## C15 NbCo2 in Fd-3m, Sb substituting for Nb, 1 in 8
r2SCAN results
lattice constant a: 6.687 angstrom
avg. dopant–NN distance (16 neighbors): 2.836 angstrom
relative change in volume per atom: 0.589 %

## HgTeSe2, Sb_Se center in a sheet, 1-in-24 replacement
HSE12 results
remark: doubtful
conduction band minimum below the vacuum level: 5.49 eV

## Li4SrAs2 in R-3m, (11-20) surface, 8.7 Å film
HSE06 results
conduction band minimum below the vacuum level: 2.38 eV

## monoclinic Y3Sc2(001) slab in C2/c, film thickness 12.4 Å
HISS results
density of states within about 0.2 eV of the Fermi energy: 1.432 states/eV per atom

## MgCu2SnS4 in I-42m, Ag substituting for Cu, 12.5% Ag
HSE06 results
computed maximum gap around the Fermi energy: 1.563 eV
computed highest occupied to lowest unoccupied eigenvalue gap: 1.563 eV
experiment: undoped MgCu2SnS4 (I-42m): band gap = 1.6 eV

## cubic K2ZrTaO6 in Fm-3m, Sn_Zr center, 1-in-4 replacement
PBEsol results
substitutional energy: 5.50 eV

## NbW2MoSe8 in Cm, neutral Se vacancy (site 7 of 8), 24-atom cell, from the pure elements
HSE06+D3(BJ) results
remark: doubtful: it includes the strain energy of another functional's geometry
defect formation energy: 3.15 eV

## rhombohedral Pd6AuIn8 in R-3, v_Pd× center, 30 atoms per supercell, pure elements as reference
MACE-MPA-0 (machine-learned potential) results
defect formation energy: 1.21 eV

## tetragonal Nb2Au(100) slab in P4/nmm, film thickness 6.7 Å
HSE06 results
computed band gap: 0.00 eV

## cubic MgIrAgIn in F-43m
v2-sregTM results
density of states within about 0.2 eV of the Fermi energy: 0.400 states/eV per atom
avg. Fermi velocity v_F: 7.973 10⁵ m/s

## tetragonal VCr2Mn in I4/mmm
optB86b-vdW results
remark: doubtful: it includes the strain energy of another functional's geometry
formation energy from the elements: -0.11 eV atom⁻¹

## trigonal NiAgCu4(10-10) slab in P-3m1, film thickness 4.5 Å
PBEsol results
density of states within about 0.2 eV of the Fermi energy: 0.551 states/eV per atom
spin polarisation in the vicinity of the Fermi level: -27.84 %
largest on-site spin moment: 0.354 Bohr magnetons

## trigonal ordered Sn0.5Ge0.25Si0.25 in P-3m1
MACE-MPA-0 (machine-learned potential) results
average volume per atom: 28.4 Å^3/atom

## monoclinic Hf3Pd2Al7 in C2/m
PBEsol results
remark: doubtful: it relaxed to a cell whose proportions differ from the given one's by over 8%
density of states within about 0.4 eV of the Fermi energy: 0.301 states/eV per atom

## triclinic GeCr2VSeS5 in P1
MACE-MPA-0 (machine-learned potential) results
average volume per atom: 18.4 Å^3/atom

## trigonal ScHf3C2S2(11-20) slab in P3m1, film thickness 8.4 Å
PBEsol results
electron work function: 3.42 eV

## CaLaCuTe3 in P21/m, (010) surface, 6.4 Å film
r2SCAN+rVV10 results
surface energy γ: 0.81 J/m²

## MgRh2Ga4 in P42/mnm, neutral Ga vacancy, 28-atom cell
MVS results
density of states within about 0.4 eV of the Fermi energy: 0.376 states/eV per atom

## orthorhombic Zr3MoW in Cmcm
SOGGA results
density of states within about 0.4 eV of the Fermi energy: 1.419 states/eV per atom

## Ba2BiTaO6 in C2/m, Lu substituting for Ba, 1 in 6
PBEsol results
lattice constant a: 10.45 angstrom
unit cell dimension b: 6.039 angstrom
cell length c: 5.970 angstrom
avg. dopant–NN distance (5 neighbors): 2.188 angstrom
relative change in volume per atom: -0.096 %

## Ti2W2CN in I-4m2
PET-OMAD-S (machine-learned potential) results
compression modulus: 220 GPa

## SbSe in C2/m, neutral Sb vacancy, 36-atom cell
HSE06+D3(BJ) results
computed highest occupied to lowest unoccupied eigenvalue gap: 0.000 eV

## NbW4Mo in Amm2, (010) surface, 7.9 Å film
r2SCAN results
density of states within about 0.2 eV of the Fermi energy: 0.746 states/eV per atom

## orthorhombic Sr2MgBi2 in Cmc21
r2SCAN results
orientationally averaged effective hole mass (harmonic average): 0.221 m0

## tetragonal MgNb2Ir3(110) slab in P4/mmm, film thickness 4.1 Å
r2SCAN results
electron work function: 4.25 eV

## tetragonal Nb4GaGe(101) slab in P4/mcc, film thickness 8.0 Å
r2SCAN results
mean nearest-neighbor separation: 2.621 angstrom
slab thickness d between the centres of the outermost atoms: 6.553 angstrom
shortest interatomic distance: 2.567 angstrom

## rhombohedral CaAgF3 in R3c, Ag_Ca× center, cell size N_atoms = 30
r2SCAN+rVV10 results
computed maximum gap around the Fermi energy: 1.870 eV
computed highest occupied to lowest unoccupied eigenvalue gap: 0.506 eV

## triclinic ordered In0.5Al0.5As0.25Sb0.75 in P1, Al_As× center, 32 atoms per supercell, pure elements as reference
HSE06 results
remark: doubtful: it includes the strain energy of another functional's geometry
defect formation energy: 2.92 eV

## tetragonal La2IrRhP2O2 in P-4m2, v_O× center (site 2 of 2), cell size N_atoms = 32
optB88-vdW results
density of states within about 0.4 eV of the Fermi energy: 0.507 states/eV per atom

## monoclinic Y4AsP2 in P21/m, P_As× center, 28 atoms per supercell, pure elements as reference
PBEsol results
defect formation energy: -0.01 eV

## CsCo3O6 in C2/m
LDA results
remark: doubtful: the smearing may have much effect on the result
spin polarisation in the vicinity of the Fermi level: -40.19 %
largest on-site spin moment: 0.451 Bohr magnetons

## Al3Ga5P4As4 in P-1
HSE06 results
remark: doubtful: this method may have relaxed the cell to another structure than the given one
average volume per atom: 18.7 Å^3/atom